DFT results

We ran GGA-PBE on LiC (P63/mmc) (remark: doubtful: it includes the strain energy of another functional's geometry) and found that its E − E(Immm) is 2080 meV per atom.

When Ag$_8$S (Immm, #71) (relaxed from the Imm2 structure) is calculated with GFN1-xTB (tight binding), the E − E(Immm) is 0.000 meV per atom.